Computed values

Q: What does DFT-HSE06 give for NaBiTi2O6 (space group P4mm)?
A: The polycrystalline transverse sound velocity is 2.424 km/s and the Debye temperature (elastic) is 343.7 K.

Task: estimate the r2SCAN+rVV10 result for Zn4AtI7 (space group Cm).
Answer: average volume per atom 32 Å³/atom

Q: What does DFT-HSE06 give for Pt5CuSi (space group P4/mmm)?
A: The density of states within about 0.2 eV of the Fermi energy is 0.574 states/eV per atom.

Task: estimate the MACE-MPA-0 (machine-learned potential) result for ZrNiGe (space group P4/nmm) (remark: without LO-TO splitting).
Answer: highest Γ-point phonon frequency 245 1/cm

Task: estimate the DFT-PBEsol result for Pt2Si3 (space group P6_3/mmc) (-0.5% uniaxial strain along [11-20]).
Answer: average volume per atom 16 Å³/atom

Q: What does DFT-PBEsol give for M-type LuTaO4?
A: The harmonic mean of the directional hole effective masses is 1.788 m_e.

Q: What does WC give for Cd2Hg3Te5 (space group I-4m2)?
A: The minimum optical phonon frequency ω_min at the Γ point (imaginary modes negative) is 20.03 1/cm.

Q: What does DFT-PBEsol give for NdPt2Zn3 (space group P6/mmm)?
A: The largest local spin magnetic moment μ_spin is 3.047 μ_B.